Relaxed structures from a DFT study of N on O's site near the interface of amorphous SiO2 on amorphous InGaZnO4

They can include metastable forms and reference structures, such as a clean host or a free molecule. Learned potentials proposed many of the starting structures, and made any amorphous part.

A periodic cell (Ga20In20NO149Si35Zn20, charge +5), relaxed in r2SCAN:
245
Lattice="11 0 0 0 11 0 0 0 26.3236" pbc="T T T"
O 4.725 10.254 0.033
Si 9.354 10.138 0.141
O 7.69 10.069 0.253
O 6.716 1.879 0.496
Zn 0.395 5.776 0.516
O 1.568 7.44 0.501
O 9.933 0.584 0.641
Zn 8.771 2.152 0.612
O 4.6 3.666 0.636
Ga 6.22 0.143 0.727
O 1.958 10.314 0.713
O 2.068 2.43 0.793
In 5.292 5.754 0.836
O 9.466 6.059 0.912
O 6.37 7.661 1.229
O 10.009 9.039 1.157
In 0.882 0.847 1.585
In 8.494 7.596 1.709
Ga 0.911 8.703 1.78
Zn 2.836 3.776 2.095
O 0.963 4.714 2.106
O 9.02 3.263 2.155
Zn 5.168 8.841 2.436
O 6.009 10.652 2.49
O 4.294 5.466 2.647
O 3.13 8.674 2.633
Ga 10.657 3.595 2.871
O 0.115 7.511 3.034
O 0.78 10.19 3.105
O 5.827 2.789 3.204
O 0.438 1.97 3.256
Zn 7.773 2.522 3.372
O 8.181 8.434 3.549
O 3.259 0.629 3.626
Zn 3.697 7.084 3.641
Zn 7.585 10.213 3.691
Ga 5.463 4.516 3.756
Zn 0.783 5.866 3.76
Ga 2.499 9.948 3.844
O 7.011 5.513 3.884
O 8.592 0.814 3.985
In 5.24 0.991 4.033
O 2.788 3.571 4.096
O 5.254 8.119 4.32
O 10.441 4.457 4.532
In 10.649 0.619 4.681
In 10.018 8.187 4.67
O 2.376 6.296 4.78
Zn 6.943 7.318 4.839
Ga 2.65 1.964 4.926
In 8.426 4.855 5.312
O 6.358 10.714 5.267
O 7.427 2.925 5.361
O 2.664 9.157 5.509
O 4.836 4.641 5.553
O 1.509 0.776 5.683
Ga 2.978 4.798 5.7
O 8.686 6.895 5.75
O 9.875 9.957 5.702
O 4.346 1.901 5.92
Zn 5.072 9.222 5.979
In 7.96 0.926 6.148
O 0.264 7.185 6.071
Ga 2.071 7.544 6.337
O 9.929 1.781 6.397
Ga 5.87 3.268 6.384
Zn 10.898 3.522 6.367
O 1.902 3.615 6.662
O 6.198 7.849 6.994
O 6.765 4.738 7.227
O 9.514 4.735 7.185
O 3.229 6.253 7.224
In 2.074 10.507 7.251
Ga 10.031 6.618 7.356
O 6.257 1.776 7.527
Zn 5.251 6.171 7.464
Zn 10.008 9.734 7.624
O 4.284 10.121 7.556
Ga 4.587 0.955 7.706
O 7.913 10.581 7.879
O 1.746 8.578 7.975
Ga 7.426 8.669 8.091
O 9.188 8.076 8.225
O 2.824 1.304 8.311
Zn 10.201 1.519 8.431
Ga 2.041 2.99 8.419
Ga 8.056 4.082 8.378
O 0.294 10.883 8.437
O 0.426 6.079 8.64
O 8.436 2.305 8.843
O 0.243 3.143 8.801
Ga 7.106 0.874 9.1
O 4.824 4.875 9.193
In 2.186 7.015 9.26
O 5.172 0.65 9.593
Ga 10.698 4.713 9.626
O 8.882 5.147 9.677
O 6.515 3.709 9.8
O 4.135 7.439 9.824
O 6.788 8.924 9.8
In 4.694 9.537 9.809
O 2.804 3.295 10.063
N 5.316 4.158 10.05
Zn 0.93 9.758 10.067
In 3.208 1.315 10.721
O 2.813 10.273 10.692
O 7.644 0.554 10.833
O 10.324 10.393 10.929
O 1.411 8.052 11.028
In 8.404 9.544 11.079
Ga 8.206 5.949 11.217
O 0.322 5.043 11.329
O 9.767 2.49 11.436
In 7.732 2.595 11.389
O 6.43 6.173 11.358
Ga 4.867 7.006 11.477
Zn 1.81 3.816 11.604
O 9.123 7.46 11.701
Ga 10.626 0.959 11.875
O 1.309 1.774 11.926
O 4.765 8.794 12.04
O 8.153 4.48 12.351
In 0.226 6.987 12.411
O 5.982 2.795 12.515
Zn 10.108 3.983 12.687
In 2.688 9.104 12.746
O 3.694 1.412 12.776
O 4.311 5.789 12.786
Zn 6.099 4.785 12.851
O 7.669 9.506 13.059
O 6.009 0.294 13.447
Si 5.162 1.687 13.41
O 2.309 4.226 13.428
O 9.927 0.214 13.481
O 2.144 7.002 13.454
Ga 5.782 9.368 13.546
Zn 8.641 7.963 13.694
O 10.522 8.545 13.731
O 1.389 10.43 13.738
Zn 7.953 0.316 13.833
Si 3.021 5.654 13.816
O 10.264 5.652 13.758
In 1.925 2.048 13.98
O 10.802 2.804 14.161
Si 10.875 10.051 14.194
O 6.376 7.743 14.345
O 4.08 9.495 14.461
O 8.139 2.13 14.568
O 4.954 2.339 14.85
O 6.43 5.145 14.837
Si 9.593 2.629 15.198
Si 9.733 5.584 15.268
O 8.509 6.706 15.319
O 3.497 5.624 15.382
Si 6.83 6.628 15.391
In 6.603 3.247 15.568
O 9.07 4.131 15.692
O 10.437 10.16 15.759
O 2.107 2.077 15.953
Si 4.109 9.835 16.061
O 10.938 5.868 16.255
O 5.478 10.71 16.251
O 9.941 1.668 16.435
O 7.994 10.947 16.542
O 2.812 10.616 16.586
Si 9.618 0.108 16.776
Si 3.534 5.148 16.939
O 6.43 6.884 16.917
O 4.328 8.514 16.933
O 4.625 3.894 17.051
Si 2.452 1.101 17.165
Si 6.574 0.273 17.268
O 6.339 1.954 17.356
O 2.041 4.79 17.456
Si 0.591 5.507 17.682
Si 5.181 7.463 17.798
O 3.776 1.572 18.024
O 4.167 6.216 17.981
Si 4.941 2.644 18.05
O 1.268 1.058 18.25
O 9.995 10.775 18.291
O 0.757 6.957 18.357
O 10.582 4.563 18.528
O 6.454 10.708 18.757
Si 10.96 0.779 19.145
O 5.83 8.15 19.123
O 10.04 2.098 19.376
O 5.41 3.153 19.491
O 2.719 8.097 19.691
Si 10.323 3.617 19.821
Si 1.266 7.392 19.808
Si 5.918 9.622 19.849
O 4.415 9.969 20.331
O 3.132 4.026 20.382
O 0.384 0.112 20.535
O 0.268 8.457 20.503
O 0.658 3.538 20.707
Si 4.692 3.901 20.737
O 1.397 6.063 20.713
O 9.11 4.2 20.76
O 5.246 5.411 20.926
Si 3.411 8.864 20.941
Si 1.802 4.564 21.116
O 6.807 9.719 21.188
Si 0.698 9.771 21.363
O 2.264 9.638 21.767
O 4.142 7.732 21.857
O 4.912 3.054 22.09
Si 5.043 6.433 22.162
Si 8.813 4.005 22.337
O 6.526 6.943 22.514
O 7.489 3.134 22.594
O 6.113 0.851 22.724
O 1.996 4.563 22.711
O 10.893 9.824 22.742
Si 6.807 10.39 22.686
Si 6.088 2.428 23.001
O 10.14 3.386 23.022
O 8.943 8.066 22.999
O 8.378 10.646 23.028
O 8.574 5.426 23.202
Si 7.878 6.924 23.344
O 4.388 5.58 23.415
Si 9.485 9.549 23.415
O 6.125 9.443 23.792
Si 2.928 5.032 23.915
O 5.742 2.746 24.569
Si 10.56 3.365 24.583
O 2.265 6.328 24.659
O 0.739 2.295 24.868
O 2.962 3.721 24.898
O 7.534 6.98 24.956
O 2.836 9.058 25.021
O 9.767 9.658 25.004
O 2.987 0.918 25.19
O 10.86 4.855 25.188
O 9.118 3.06 25.325
Si 2.252 2.373 25.477
In 6.035 8.469 25.526
In 8.664 5.177 25.573
Si 2.708 7.541 25.624
Si 3.115 10.435 25.87
Si 5.893 3.158 26.12
O 4.273 7.215 26.055
O 6.807 4.532 26.294

A periodic cell (Ga20In20NO149Si35Zn20, charge +4, net moment 1 μB), relaxed in r2SCAN:
245
Lattice="11 0 0 0 11 0 0 0 26.3236" pbc="T T T"
O 4.697 10.3 0.038
Si 9.327 10.191 0.136
O 7.66 10.132 0.238
O 6.69 1.931 0.512
Zn 0.367 5.828 0.518
O 1.554 7.473 0.489
O 4.572 3.711 0.647
Ga 6.188 0.194 0.747
O 9.899 0.635 0.653
Zn 8.736 2.203 0.654
O 1.926 10.363 0.715
O 2.044 2.453 0.812
In 5.288 5.814 0.862
O 9.442 6.103 0.927
O 9.988 9.083 1.133
O 6.356 7.728 1.236
In 0.845 0.882 1.629
In 8.493 7.649 1.753
Ga 0.913 8.748 1.787
Zn 2.829 3.821 2.085
O 0.935 4.755 2.096
O 8.975 3.327 2.196
Zn 5.112 8.919 2.434
O 5.939 10.737 2.51
O 4.247 5.539 2.642
O 3.031 8.739 2.644
Ga 10.638 3.643 2.873
O 0.035 7.56 3.009
O 0.712 10.239 3.115
O 5.792 2.856 3.218
O 0.385 2.017 3.296
Zn 7.705 2.593 3.406
Zn 3.646 7.151 3.637
O 8.13 8.543 3.561
O 3.153 0.696 3.732
Zn 0.744 5.933 3.733
Zn 7.504 10.312 3.735
Ga 5.426 4.587 3.756
O 6.965 5.631 3.792
Ga 2.414 10.002 3.881
O 8.502 0.927 4.065
In 5.131 1.094 4.066
O 2.804 3.624 4.062
O 5.17 8.226 4.322
O 10.432 4.517 4.534
In 9.977 8.28 4.664
In 10.568 0.73 4.763
O 2.306 6.385 4.767
Zn 6.851 7.409 4.83
Ga 2.552 2.095 5.025
In 8.436 4.959 5.138
O 6.26 10.815 5.29
O 7.309 3.14 5.48
O 4.82 4.76 5.521
O 2.49 9.199 5.545
Ga 2.962 4.89 5.643
O 8.589 6.981 5.735
O 9.86 10.025 5.714
O 1.415 0.912 5.805
O 4.25 2.041 6.02
Zn 4.984 9.343 5.982
O 0.169 7.246 6.08
In 7.811 1.071 6.189
Ga 1.965 7.578 6.383
O 9.782 1.851 6.486
Ga 5.729 3.412 6.503
Zn 10.773 3.588 6.454
O 1.837 3.679 6.535
O 6.07 7.976 7.018
O 9.256 4.798 7.123
O 3.155 6.282 7.19
Ga 9.889 6.691 7.344
In 1.969 10.514 7.26
O 4.097 10.282 7.508
O 6.195 1.822 7.584
Zn 9.919 9.861 7.639
O 6.315 4.757 7.716
Ga 4.49 1.08 7.785
Zn 5.099 6.396 7.781
O 7.864 10.647 7.878
O 1.766 8.559 8.128
Ga 7.37 8.746 8.054
O 9.118 8.178 8.219
Ga 2.019 3.318 8.364
Ga 7.932 4.15 8.377
O 0.265 10.954 8.448
Zn 10.13 1.588 8.508
O 0.199 6.191 8.604
O 2.923 1.726 8.66
O 0.169 3.224 8.66
O 8.278 2.408 9.026
Ga 7.027 0.846 9.147
In 2.189 6.726 9.228
O 5.175 0.484 9.607
O 2.35 4.635 9.586
Ga 10.694 4.76 9.605
O 4.307 7.204 9.649
O 8.833 5.092 9.687
O 6.798 8.86 9.797
In 4.697 9.382 9.777
Zn 1.014 9.479 9.949
O 5.929 3.346 10.05
N 4.927 3.947 10.444
O 2.861 10.103 10.688
O 7.723 0.452 10.825
In 3.324 1.121 10.798
O 10.481 10.204 10.902
O 4.028 3.204 10.965
O 1.555 7.829 11.023
In 8.507 9.424 10.989
O 0.263 4.973 11.343
Ga 8.282 5.852 11.262
O 9.904 2.328 11.377
In 7.861 2.496 11.351
Zn 2.026 3.989 11.426
Ga 4.928 6.824 11.387
O 6.518 6.052 11.458
O 9.196 7.369 11.694
Ga 10.822 0.822 11.765
O 1.484 1.804 11.764
O 4.806 8.611 11.988
O 8.254 4.333 12.338
In 0.276 6.89 12.411
O 6.148 2.675 12.633
Zn 10.225 3.853 12.639
In 2.751 8.955 12.725
O 4.369 5.724 12.809
O 3.78 1.251 12.889
Zn 6.188 4.688 12.911
O 7.733 9.398 12.957
O 10.037 0.133 13.381
O 2.343 4.2 13.359
O 6.096 0.167 13.458
Si 5.262 1.566 13.476
O 2.18 6.935 13.512
Ga 5.86 9.24 13.472
Zn 8.058 0.229 13.643
Zn 8.684 7.877 13.679
O 10.565 8.447 13.726
O 1.453 10.315 13.662
Si 3.074 5.599 13.825
O 10.29 5.555 13.751
In 2.032 2.086 13.907
O 10.908 2.713 14.127
Si 10.94 9.964 14.135
O 6.52 7.665 14.342
O 4.18 9.38 14.426
O 8.264 1.983 14.531
O 5.076 2.233 14.916
O 6.504 5.063 14.876
Si 9.699 2.511 15.157
Si 9.79 5.473 15.261
O 3.53 5.529 15.392
Si 6.916 6.55 15.416
O 8.588 6.602 15.378
In 6.768 3.138 15.538
O 9.13 4.003 15.662
O 10.472 10.094 15.695
O 2.188 2.052 15.897
Si 4.188 9.778 16.014
O 0.011 5.723 16.238
O 5.552 10.648 16.242
O 10.046 1.584 16.418
O 2.882 10.579 16.496
O 8.065 10.887 16.599
Si 9.692 0.028 16.752
O 6.476 6.844 16.924
O 4.369 8.472 16.922
Si 3.581 5.087 16.959
Si 2.532 1.061 17.095
O 4.671 3.85 17.071
Si 6.63 0.222 17.272
O 6.419 1.909 17.367
O 2.095 4.739 17.505
Si 0.63 5.432 17.692
Si 5.219 7.425 17.791
O 3.856 1.498 17.973
Si 5.003 2.589 18.036
O 4.208 6.18 17.98
O 1.355 1.022 18.196
O 0.738 6.906 18.334
O 10.117 10.69 18.255
O 10.621 4.498 18.547
O 6.459 10.675 18.763
Si 0.057 0.724 19.098
O 5.851 8.115 19.124
O 10.114 2.026 19.35
O 5.418 3.087 19.502
O 2.696 8.053 19.667
Si 10.355 3.542 19.832
Si 1.242 7.352 19.786
Si 5.91 9.591 19.845
O 4.395 9.918 20.306
O 3.14 4.015 20.375
O 0.485 0.068 20.493
O 0.253 8.418 20.494
O 0.675 3.485 20.744
Si 4.698 3.859 20.731
O 9.117 4.111 20.749
O 1.367 6.019 20.687
O 5.281 5.358 20.929
Si 3.402 8.805 20.918
Si 1.808 4.538 21.118
O 6.78 9.714 21.193
Si 0.709 9.729 21.35
O 4.14 7.67 21.817
O 2.264 9.552 21.779
O 4.886 3.025 22.096
Si 5.062 6.395 22.151
Si 8.801 3.996 22.334
O 6.533 6.947 22.483
O 7.464 3.144 22.605
O 2.013 4.577 22.709
O 10.88 9.836 22.711
Si 6.795 10.392 22.686
O 6.099 0.851 22.75
Si 6.068 2.43 23.021
O 10.117 3.383 23.043
O 8.942 8.084 23
O 8.37 10.662 22.992
O 8.577 5.44 23.153
Si 7.88 6.931 23.325
O 4.407 5.564 23.418
Si 9.476 9.575 23.403
O 6.128 9.433 23.786
Si 2.932 5.052 23.921
O 5.715 2.766 24.581
Si 10.533 3.401 24.606
O 2.275 6.367 24.634
O 0.712 2.333 24.89
O 2.936 3.752 24.916
O 7.526 6.987 24.932
O 2.812 9.099 25.024
O 9.747 9.731 24.989
O 2.961 0.956 25.19
O 10.835 4.902 25.181
O 9.097 3.105 25.359
Si 2.225 2.404 25.499
In 6.045 8.509 25.546
In 8.64 5.218 25.596
Si 2.701 7.577 25.617
Si 3.087 10.475 25.878
O 4.264 7.257 26.049
Si 5.862 3.201 26.131
O 6.774 4.575 26.287

A periodic cell (Ga20In20NO149Si35Zn20, charge +5), relaxed in r2SCAN:
245
Lattice="11 0 0 0 11 0 0 0 26.3236" pbc="T T T"
Si 9.307 10.2 0.126
O 4.685 10.295 0.051
O 7.644 10.132 0.239
O 6.676 1.934 0.526
Zn 0.361 5.815 0.509
O 1.54 7.475 0.505
Ga 6.176 0.197 0.742
O 9.88 0.636 0.665
Zn 8.724 2.212 0.651
O 4.562 3.717 0.664
O 1.907 10.349 0.712
O 2.036 2.442 0.807
In 5.282 5.817 0.854
O 9.43 6.1 0.917
O 9.963 9.084 1.125
O 6.353 7.73 1.24
In 0.833 0.878 1.611
In 8.477 7.64 1.738
Ga 0.841 8.755 1.75
Zn 2.838 3.8 2.069
O 0.94 4.749 2.094
O 8.986 3.32 2.204
Zn 5.135 8.923 2.439
O 5.956 10.744 2.515
O 3.117 8.746 2.644
O 4.281 5.554 2.653
Ga 10.65 3.635 2.875
O 0.027 7.553 3.002
O 0.72 10.224 3.092
O 5.804 2.844 3.226
O 0.395 2.005 3.291
Zn 7.717 2.587 3.407
O 8.144 8.543 3.548
O 3.166 0.681 3.746
Zn 0.76 5.932 3.72
Zn 3.673 7.157 3.652
Zn 7.526 10.314 3.728
Ga 5.441 4.579 3.752
O 6.989 5.611 3.788
Ga 2.427 9.982 3.847
O 2.82 3.62 4.048
O 8.518 0.926 4.071
In 5.14 1.086 4.07
O 5.205 8.225 4.35
O 10.443 4.506 4.536
In 9.987 8.271 4.663
In 10.582 0.729 4.765
O 2.32 6.38 4.757
Zn 6.875 7.396 4.813
Ga 2.566 2.096 5.018
In 8.451 4.949 5.141
O 6.287 10.824 5.286
O 7.321 3.136 5.478
O 4.835 4.758 5.514
O 2.427 9.185 5.514
Ga 2.978 4.89 5.636
O 8.59 6.975 5.72
O 9.888 10.018 5.708
O 1.419 0.934 5.809
O 4.268 2.05 6.006
Zn 5.032 9.344 5.994
O 0.17 7.212 6.065
In 7.827 1.077 6.196
Ga 1.962 7.566 6.376
O 9.795 1.847 6.483
Ga 5.741 3.413 6.5
Zn 10.787 3.585 6.467
O 1.857 3.683 6.531
O 9.259 4.795 7.123
O 6.075 7.988 7.067
O 3.168 6.283 7.185
In 1.965 10.496 7.225
Ga 9.899 6.678 7.344
O 4.081 10.305 7.436
O 6.201 1.821 7.577
Zn 9.932 9.857 7.638
O 6.323 4.755 7.712
Ga 4.495 1.075 7.771
Zn 5.105 6.4 7.801
O 7.876 10.644 7.876
O 1.764 8.552 8.111
Ga 7.389 8.746 8.084
O 9.134 8.173 8.198
Ga 2.035 3.326 8.362
Ga 7.935 4.144 8.388
O 0.281 10.951 8.433
Zn 10.146 1.587 8.518
O 0.183 3.228 8.644
O 0.211 6.181 8.597
O 2.945 1.739 8.654
O 8.295 2.397 9.003
Ga 7.037 0.85 9.143
In 2.194 6.733 9.229
O 5.182 0.454 9.578
O 2.365 4.641 9.586
Ga 10.7 4.756 9.607
O 8.841 5.098 9.683
O 4.315 7.212 9.659
O 6.83 8.86 9.829
In 4.732 9.372 9.841
O 5.956 3.313 10.032
Zn 1.023 9.487 9.953
N 4.951 3.924 10.411
O 2.874 10.102 10.682
O 7.72 0.452 10.818
In 3.326 1.121 10.793
O 4.048 3.194 10.938
O 10.484 10.226 10.884
O 1.556 7.837 11.014
In 8.519 9.445 11.043
O 9.914 2.34 11.349
O 0.272 4.976 11.338
Ga 8.285 5.856 11.264
In 7.87 2.48 11.381
Zn 2.036 3.989 11.425
O 6.516 6.029 11.436
Ga 4.932 6.814 11.403
O 9.195 7.376 11.696
Ga 10.825 0.837 11.769
O 1.491 1.811 11.751
O 4.813 8.607 11.999
O 8.263 4.334 12.335
In 0.284 6.892 12.409
O 6.146 2.669 12.624
Zn 10.232 3.861 12.639
In 2.753 8.959 12.749
O 4.373 5.707 12.806
O 3.782 1.247 12.878
Zn 6.198 4.678 12.916
O 7.746 9.395 13.008
O 10.027 0.135 13.367
O 2.344 4.196 13.353
O 6.096 0.162 13.455
Si 5.262 1.561 13.472
O 2.192 6.934 13.499
Ga 5.86 9.236 13.5
O 1.452 10.342 13.648
Zn 8.052 0.218 13.73
O 10.294 5.567 13.748
Zn 8.708 7.87 13.701
O 10.586 8.459 13.711
Si 3.078 5.592 13.826
In 2.036 2.081 13.909
O 10.902 2.708 14.112
Si 10.942 9.978 14.128
O 6.481 7.646 14.338
O 4.169 9.384 14.432
O 8.254 2.002 14.532
O 5.069 2.23 14.909
O 6.506 5.054 14.876
Si 9.696 2.524 15.155
Si 9.792 5.485 15.261
O 3.531 5.523 15.39
Si 6.904 6.546 15.415
O 8.579 6.612 15.358
In 6.748 3.138 15.563
O 9.138 4.016 15.658
O 10.463 10.103 15.684
O 2.18 2.045 15.897
Si 4.177 9.776 16.026
O 0.007 5.745 16.24
O 5.544 10.648 16.241
O 10.043 1.591 16.409
O 2.87 10.574 16.503
O 8.056 10.899 16.57
Si 9.684 0.037 16.746
O 6.475 6.837 16.925
O 4.37 8.467 16.924
Si 3.575 5.083 16.96
Si 2.519 1.058 17.101
O 4.664 3.842 17.071
Si 6.625 0.218 17.27
O 6.407 1.905 17.376
O 2.086 4.74 17.498
Si 0.625 5.441 17.693
Si 5.218 7.419 17.796
O 3.842 1.495 17.979
Si 4.989 2.586 18.048
O 4.206 6.174 17.98
O 1.337 1.023 18.195
O 0.741 6.912 18.338
O 10.096 10.701 18.251
O 10.611 4.51 18.546
O 6.471 10.661 18.758
Si 0.036 0.734 19.098
O 5.849 8.108 19.129
O 10.097 2.039 19.345
O 5.401 3.089 19.511
O 2.695 8.057 19.671
Si 10.339 3.555 19.831
Si 1.239 7.359 19.791
Si 5.91 9.586 19.845
O 4.396 9.923 20.299
O 3.121 4.015 20.384
O 0.459 0.08 20.495
O 0.249 8.428 20.493
O 0.654 3.495 20.749
Si 4.679 3.865 20.738
O 1.359 6.029 20.697
O 9.101 4.124 20.751
O 5.259 5.365 20.935
Si 3.397 8.818 20.918
Si 1.79 4.545 21.124
O 6.775 9.716 21.197
Si 0.701 9.741 21.346
O 4.129 7.686 21.829
O 2.259 9.575 21.771
O 4.87 3.037 22.109
Si 5.043 6.404 22.155
Si 8.787 4.003 22.334
O 6.517 6.95 22.492
O 7.449 3.156 22.615
O 1.993 4.581 22.718
O 10.876 9.838 22.712
Si 6.786 10.402 22.684
O 6.089 0.86 22.753
Si 6.054 2.437 23.025
O 10.102 3.386 23.043
O 8.929 8.091 23.01
O 8.36 10.67 22.995
O 8.565 5.445 23.172
Si 7.864 6.94 23.329
O 4.389 5.576 23.427
Si 9.469 9.583 23.397
O 6.116 9.448 23.791
Si 2.92 5.046 23.925
O 5.703 2.767 24.593
Si 10.521 3.395 24.602
O 2.263 6.346 24.671
O 0.697 2.324 24.893
O 2.932 3.739 24.916
O 7.508 6.995 24.941
O 2.805 9.088 25.029
O 9.74 9.743 24.987
O 2.949 0.944 25.191
O 10.825 4.894 25.185
O 9.083 3.103 25.358
Si 2.213 2.394 25.489
In 6.027 8.51 25.537
In 8.628 5.219 25.575
Si 2.689 7.571 25.631
Si 3.076 10.464 25.878
Si 5.85 3.203 26.138
O 4.256 7.262 26.066
O 6.766 4.575 26.302

A periodic cell (Ga20In20NO149Si35Zn20, charge +5), relaxed in HSE06:
245
Lattice="11 0 0 0 11 0 0 0 26.3236" pbc="T T T"
O 4.683 10.324 0.014
Si 9.284 10.205 0.093
O 7.629 10.152 0.211
O 6.66 1.951 0.511
Zn 0.344 5.816 0.493
O 1.529 7.497 0.502
O 9.87 0.634 0.621
Zn 8.716 2.218 0.616
Ga 6.163 0.213 0.721
O 4.554 3.735 0.65
O 1.919 10.366 0.678
O 2.023 2.431 0.774
In 5.268 5.827 0.848
O 9.411 6.12 0.884
O 9.931 9.09 1.098
O 6.364 7.735 1.218
In 0.817 0.865 1.564
In 8.471 7.645 1.72
Ga 0.775 8.75 1.726
Zn 2.815 3.778 2.059
O 0.921 4.741 2.081
O 8.987 3.305 2.182
Zn 5.168 8.935 2.45
O 5.975 10.761 2.498
O 3.19 8.746 2.648
O 4.317 5.566 2.657
Ga 10.643 3.617 2.861
O 0.002 7.546 2.994
O 0.742 10.207 3.018
O 0.369 1.974 3.242
O 5.807 2.833 3.242
Zn 7.721 2.593 3.398
O 8.166 8.556 3.522
Zn 0.757 5.924 3.709
Zn 3.693 7.16 3.673
Zn 7.551 10.333 3.714
O 3.185 0.654 3.789
Ga 5.453 4.572 3.75
O 7.017 5.575 3.778
Ga 2.427 9.96 3.807
O 2.804 3.609 4.042
O 8.531 0.945 4.088
In 5.148 1.078 4.068
O 5.237 8.226 4.37
O 10.433 4.478 4.524
O 2.321 6.366 4.747
Zn 6.903 7.376 4.738
In 9.992 8.256 4.667
In 10.577 0.759 4.768
Ga 2.591 2.088 5.018
In 8.466 4.947 5.146
O 6.319 10.848 5.268
O 7.323 3.152 5.49
O 4.836 4.764 5.503
O 2.277 9.161 5.46
Ga 2.983 4.885 5.629
O 8.581 6.97 5.697
O 9.952 10.013 5.675
O 1.394 0.987 5.808
O 4.281 2.092 5.998
Zn 5.1 9.365 6.004
O 0.156 7.164 6.053
In 7.817 1.105 6.199
Ga 1.942 7.548 6.369
O 9.781 1.847 6.5
Ga 5.738 3.422 6.5
Zn 10.799 3.585 6.478
O 1.865 3.709 6.552
O 9.26 4.803 7.124
O 3.168 6.294 7.182
O 6.047 8.033 7.156
In 1.917 10.469 7.151
Ga 9.902 6.674 7.35
O 4.004 10.393 7.255
O 6.191 1.812 7.576
Zn 9.916 9.87 7.608
O 6.316 4.752 7.723
Ga 4.469 1.083 7.752
Zn 5.096 6.418 7.806
O 7.88 10.646 7.866
O 1.766 8.547 8.096
Ga 7.398 8.755 8.126
O 9.136 8.176 8.166
Ga 2.046 3.353 8.378
Ga 7.935 4.156 8.386
O 0.285 10.937 8.418
Zn 10.161 1.593 8.525
O 0.21 6.193 8.608
O 2.978 1.789 8.69
O 0.192 3.239 8.659
O 8.273 2.415 9.02
Ga 7.017 0.838 9.124
In 2.192 6.756 9.231
O 5.167 0.375 9.523
O 2.358 4.675 9.596
Ga 10.704 4.77 9.613
O 8.842 5.113 9.677
O 4.31 7.219 9.711
O 6.876 8.858 9.88
O 5.864 3.285 10.021
In 4.785 9.342 9.969
Zn 1.035 9.493 9.96
N 4.908 3.9 10.457
O 2.907 10.088 10.735
O 7.699 0.456 10.798
In 3.318 1.111 10.798
O 10.488 10.236 10.896
O 3.998 3.188 10.967
O 1.543 7.834 11.024
In 8.535 9.469 11.085
In 7.888 2.473 11.347
O 0.264 4.973 11.348
Ga 8.286 5.857 11.264
O 9.918 2.307 11.374
Zn 2.04 4.02 11.44
Ga 4.927 6.773 11.437
O 6.52 6.013 11.461
O 9.192 7.37 11.716
Ga 10.838 0.822 11.816
O 1.5 1.777 11.792
O 4.825 8.569 12.053
O 8.273 4.317 12.306
In 0.276 6.888 12.417
O 6.177 2.646 12.603
Zn 10.228 3.846 12.648
O 4.383 5.687 12.846
In 2.757 8.94 12.78
O 3.805 1.258 12.879
Zn 6.231 4.652 12.934
O 7.751 9.402 13.029
O 10.04 0.106 13.401
O 2.341 4.201 13.375
O 6.103 0.154 13.482
Si 5.287 1.561 13.468
O 2.2 6.924 13.496
Ga 5.877 9.224 13.538
Zn 8.7 7.858 13.719
O 10.579 8.433 13.736
O 1.454 10.284 13.683
Zn 8.059 0.216 13.782
O 10.293 5.557 13.758
In 2.063 2.1 13.916
Si 3.08 5.589 13.85
O 10.912 2.692 14.122
Si 10.945 9.944 14.16
O 6.541 7.639 14.374
O 4.19 9.368 14.459
O 8.271 2.004 14.57
O 5.105 2.254 14.892
O 6.545 5.039 14.902
Si 9.721 2.514 15.175
Si 9.819 5.471 15.275
O 3.519 5.528 15.415
Si 6.943 6.526 15.447
O 8.61 6.59 15.402
In 6.771 3.126 15.587
O 9.178 4.003 15.684
O 10.452 10.07 15.711
O 2.197 2.002 15.892
Si 4.196 9.765 16.048
O 0.045 5.738 16.235
O 5.55 10.652 16.262
O 10.068 1.566 16.415
O 2.884 10.546 16.532
O 8.059 10.909 16.594
Si 9.69 0.023 16.765
O 4.409 8.457 16.937
Si 3.576 5.09 16.982
O 6.502 6.818 16.951
Si 2.526 1.032 17.108
O 4.645 3.836 17.084
Si 6.628 0.224 17.29
O 6.4 1.909 17.39
O 2.092 4.763 17.534
Si 0.626 5.453 17.703
Si 5.248 7.409 17.811
O 3.842 1.483 17.984
O 4.229 6.173 17.991
Si 4.975 2.583 18.055
O 1.343 1.004 18.197
O 0.71 6.928 18.339
O 10.097 10.699 18.271
O 10.608 4.519 18.543
O 6.476 10.664 18.772
Si 0.043 0.736 19.104
O 5.874 8.108 19.138
O 10.113 2.046 19.337
O 5.377 3.085 19.517
O 2.672 8.071 19.658
Si 10.334 3.563 19.823
Si 1.219 7.374 19.787
Si 5.913 9.586 19.85
O 4.394 9.912 20.286
O 3.107 4.023 20.41
O 0.463 0.092 20.504
O 0.238 8.443 20.493
Si 4.665 3.86 20.747
O 9.084 4.12 20.729
O 1.351 6.043 20.685
O 0.639 3.519 20.752
O 5.254 5.355 20.936
Si 3.386 8.818 20.902
Si 1.774 4.565 21.129
O 6.765 9.729 21.203
Si 0.701 9.749 21.346
O 4.113 7.678 21.802
O 2.258 9.578 21.762
O 4.862 3.026 22.108
Si 5.027 6.404 22.141
Si 8.769 4.009 22.311
O 6.495 6.957 22.479
O 7.438 3.16 22.596
O 1.96 4.621 22.722
O 10.875 9.835 22.71
Si 6.787 10.409 22.687
O 6.092 0.864 22.772
Si 6.051 2.442 23.023
O 10.083 3.398 23.022
O 8.915 8.092 22.978
O 8.363 10.673 22.978
O 8.545 5.452 23.138
Si 7.851 6.944 23.3
O 4.364 5.587 23.411
Si 9.461 9.576 23.376
O 6.13 9.451 23.793
Si 2.903 5.06 23.923
O 5.705 2.79 24.584
Si 10.505 3.42 24.577
O 2.263 6.349 24.696
O 0.679 2.349 24.87
O 2.92 3.741 24.895
O 7.501 6.998 24.91
O 2.81 9.092 25.013
O 9.719 9.722 24.966
O 2.93 0.952 25.146
O 10.801 4.915 25.158
O 9.072 3.134 25.337
Si 2.197 2.397 25.459
In 6.021 8.511 25.525
In 8.61 5.235 25.554
Si 2.687 7.588 25.636
Si 3.075 10.48 25.846
Si 5.842 3.223 26.128
O 4.253 7.276 26.069
O 6.751 4.597 26.292
